Calculations on Ca15FeS16 [I4/mmm] with r²SCAN yield a bulk modulus of 62 GPa. With r²SCAN+rVV10, we obtain for Ba2CuO2Br [R-3m] a bulk modulus of 48 GPa. With r²SCAN+rVV10, we obtain for Sr2AgO2Cl [R-3m] a bulk modulus of 58 GPa. With r²SCAN, we obtain for TiSi31 [I-43m] a bulk modulus of 93 GPa. With r²SCAN, we obtain for Zn16SeS15 [I-43m] a bulk modulus of 78 GPa. With r²SCAN+rVV10, we obtain for beta-V2O5 [P21/m] a bulk modulus of 65 GPa. In the lab, V2O5 (Pmmn) shows a bulk modulus of 50 GPa.